Calculated properties

PBEsol+DMFT predicts that a (100) film of MgCdZn4O6 (about 13 Å thick ({001} on the underlying tetragonal axes), with Ni for the outermost Zn) has a highest long-lived on-site d-electron moment in the paramagnetic (PM) phase of 1.913 Bohr magnetons and a largest unscreened (instantaneous) d-shell local moment of 1.935 Bohr magnetons.
PBEsol+DMFT gives MoIr3Co2 (P-1) a highest long-lived on-site d-electron moment in the paramagnetic (PM) phase of 0.445 Bohr magnetons, a largest unscreened (instantaneous) d-shell local moment of 1.757 Bohr magnetons and a quasi-particle mass in units of the bare band mass of 1.437.
PBEsol+DMFT predicts that Li replacing Mg (site 1 of 2) in Mg2MoInO6 (R3) (1 in 8) has a highest long-lived on-site d-electron moment in the paramagnetic (PM) phase of 0.870 Bohr magnetons and a largest unscreened (instantaneous) d-shell local moment of 1.640 Bohr magnetons.
PBEsol+DMFT gives corundum-type vanadium sesquioxide a highest long-lived on-site d-electron moment in the paramagnetic (PM) phase of 1.602 Bohr magnetons and a largest unscreened (instantaneous) d-shell local moment of 2.053 Bohr magnetons.
PBEsol+DMFT predicts that WMnFeAl (F-43m) has a highest long-lived on-site d-electron moment in the paramagnetic (PM) phase of 0.108 Bohr magnetons and a largest unscreened (instantaneous) d-shell local moment of 1.779 Bohr magnetons.
PBEsol+DMFT gives Li replacing Zn (site 1 of 2) in CrZn6 (I4/mmm) (1 in 24) a highest long-lived on-site d-electron moment in the paramagnetic (PM) phase of 2.038 Bohr magnetons and a largest unscreened (instantaneous) d-shell local moment of 2.730 Bohr magnetons.
PBEsol+DMFT predicts that Fe replacing Zn in LiNbO3-type zinc metagermanate (R3c) (1 in 8) has a highest long-lived on-site d-electron moment in the paramagnetic (PM) phase of 3.853 Bohr magnetons and a largest unscreened (instantaneous) d-shell local moment of 3.873 Bohr magnetons.
PBEsol+DMFT gives a neutral Pd vacancy defect (12-fold site) in CrPd5P (P4/mmm) (28-atom cell) a highest long-lived on-site d-electron moment in the paramagnetic (PM) phase of 4.322 Bohr magnetons and a largest unscreened (instantaneous) d-shell local moment of 4.413 Bohr magnetons.
PBEsol+DMFT gives H4MnO2Br2 (C2/m) (remark: not the ground state) a highest long-lived on-site d-electron moment in the paramagnetic (PM) phase of 4.865 Bohr magnetons and a largest unscreened (instantaneous) d-shell local moment of 4.878 Bohr magnetons.
PBEsol+DMFT predicts that Zr replacing Hf in ScHfCoZn (P4mm) (25% Zr) has a highest long-lived on-site d-electron moment in the paramagnetic (PM) phase of 0.349 Bohr magnetons and a largest unscreened (instantaneous) d-shell local moment of 1.452 Bohr magnetons.
PBEsol+DMFT predicts that a neutral Co-on-Sn antisite in Zr6CoSn2 (P-62m) (27-atom cell) has a highest long-lived on-site d-electron moment in the paramagnetic (PM) phase of 0.366 Bohr magnetons and a largest unscreened (instantaneous) d-shell local moment of 1.516 Bohr magnetons.
PBEsol+DMFT gives a (110)-oriented surface of TiNb2Mn3 (P4/mmm) (4.2 Å film) a highest long-lived on-site d-electron moment in the paramagnetic (PM) phase of 1.101 Bohr magnetons, a largest unscreened (instantaneous) d-shell local moment of 2.271 Bohr magnetons and a quasi-particle mass in units of the bare band mass of 1.869.
PBEsol+DMFT gives a (10-10)-oriented surface of LaMn3Ge2 (P6_3/mmc) (3.5 Å film) a highest long-lived on-site d-electron moment in the paramagnetic (PM) phase of 3.798 Bohr magnetons and a largest unscreened (instantaneous) d-shell local moment of 3.887 Bohr magnetons.
PBEsol+DMFT gives a neutral Mg vacancy defect (site 1 of 2) in Mg7TiH16 (Fm-3m) (24-atom cell) a highest long-lived on-site d-electron moment in the paramagnetic (PM) phase of 0.798 Bohr magnetons and a largest unscreened (instantaneous) d-shell local moment of 1.665 Bohr magnetons.
PBEsol+DMFT predicts that V2Ti2O7 (C2/m) has a highest long-lived on-site d-electron moment in the paramagnetic (PM) phase of 1.945 Bohr magnetons and a largest unscreened (instantaneous) d-shell local moment of 2.151 Bohr magnetons.
PBEsol+DMFT predicts that L12 Ni3Sn (Pm-3m) has a highest long-lived on-site d-electron moment in the paramagnetic (PM) phase of 0.092 Bohr magnetons and a largest unscreened (instantaneous) d-shell local moment of 0.986 Bohr magnetons.
PBEsol+DMFT gives CoNi3Al3 (Imm2) a highest long-lived on-site d-electron moment in the paramagnetic (PM) phase of 0.710 Bohr magnetons, a largest unscreened (instantaneous) d-shell local moment of 1.516 Bohr magnetons and a quasi-particle mass in units of the bare band mass of 1.865.
PBEsol+DMFT predicts that C11b Cr2Al (I4/mmm) has a highest long-lived on-site d-electron moment in the paramagnetic (PM) phase of 0.271 Bohr magnetons and a largest unscreened (instantaneous) d-shell local moment of 1.954 Bohr magnetons.
PBEsol+DMFT predicts that MnFe4PdNi4 (P4mm) has a highest long-lived on-site d-electron moment in the paramagnetic (PM) phase of 3.292 Bohr magnetons and a largest unscreened (instantaneous) d-shell local moment of 3.498 Bohr magnetons.
PBEsol+DMFT predicts that a (100)-oriented surface of RhNiP (P4/nmm) (5.2 Å film) has a highest long-lived on-site d-electron moment in the paramagnetic (PM) phase of 0.076 Bohr magnetons and a largest unscreened (instantaneous) d-shell local moment of 1.200 Bohr magnetons.
PBEsol+DMFT predicts that a (111)-oriented surface of Mn (manganese) (Pm-3n) (5.4 Å film) has a highest long-lived on-site d-electron moment in the paramagnetic (PM) phase of 3.475 Bohr magnetons and a largest unscreened (instantaneous) d-shell local moment of 3.648 Bohr magnetons.
PBEsol+DMFT predicts that Fe4Ir2GaGe (P-4m2) has a highest long-lived on-site d-electron moment in the paramagnetic (PM) phase of 2.561 Bohr magnetons and a largest unscreened (instantaneous) d-shell local moment of 2.771 Bohr magnetons.
PBEsol+DMFT predicts that the (110) surface of NiTeO4 (Imma) (8.5 Å film) (remark: not the ground state) has a highest long-lived on-site d-electron moment in the paramagnetic (PM) phase of 1.131 Bohr magnetons and a largest unscreened (instantaneous) d-shell local moment of 1.446 Bohr magnetons.
PBEsol+DMFT gives Fe2Pt (Fd-3m) a highest long-lived on-site d-electron moment in the paramagnetic (PM) phase of 2.163 Bohr magnetons and a largest unscreened (instantaneous) d-shell local moment of 2.554 Bohr magnetons.
PBEsol+DMFT predicts that LiFeW2O8 (C2/c) (remark: not the ground state) has a highest long-lived on-site d-electron moment in the paramagnetic (PM) phase of 4.668 Bohr magnetons and a largest unscreened (instantaneous) d-shell local moment of 4.702 Bohr magnetons.
PBEsol+DMFT gives S replacing O (site 2 of 2) in SrNi4O8 (R-3m) (1 in 16) a highest long-lived on-site d-electron moment in the paramagnetic (PM) phase of 1.689 Bohr magnetons and a largest unscreened (instantaneous) d-shell local moment of 1.782 Bohr magnetons.
PBEsol+DMFT gives Fe replacing Co in WMoIr3Co3 (P-6m2) (1 in 9) a highest long-lived on-site d-electron moment in the paramagnetic (PM) phase of 0.816 Bohr magnetons and a largest unscreened (instantaneous) d-shell local moment of 1.994 Bohr magnetons.
PBEsol+DMFT gives BaCo2S3 (Cmcm) a highest long-lived on-site d-electron moment in the paramagnetic (PM) phase of 0.988 Bohr magnetons and a largest unscreened (instantaneous) d-shell local moment of 1.732 Bohr magnetons.
PBEsol+DMFT gives ZrCoNiZn (I-4m2) a highest long-lived on-site d-electron moment in the paramagnetic (PM) phase of 0.355 Bohr magnetons, a largest unscreened (instantaneous) d-shell local moment of 1.434 Bohr magnetons and a quasi-particle mass in units of the bare band mass of 1.445.
PBEsol+DMFT gives Cs2V5O13 (I4mm) a highest long-lived on-site d-electron moment in the paramagnetic (PM) phase of 0.828 Bohr magnetons and a largest unscreened (instantaneous) d-shell local moment of 1.611 Bohr magnetons.
PBEsol+DMFT gives Rh replacing Ti in ramsdellite-type titanium dioxide (1 in 8) a highest long-lived on-site d-electron moment in the paramagnetic (PM) phase of 0.787 Bohr magnetons and a largest unscreened (instantaneous) d-shell local moment of 1.405 Bohr magnetons.
PBEsol+DMFT predicts that Fe2PtNi5 (Pbam) has a highest long-lived on-site d-electron moment in the paramagnetic (PM) phase of 2.624 Bohr magnetons and a largest unscreened (instantaneous) d-shell local moment of 2.820 Bohr magnetons.